optB88-vdW run on WZrTe4 (space group P-6m2) finished: volume per atom = 29.6 A^3/atom
DFT (PBEsol) run on rhombohedral Pd₄Y₃ (space group R3̄) finished: volume per atom = 19.9 A^3/atom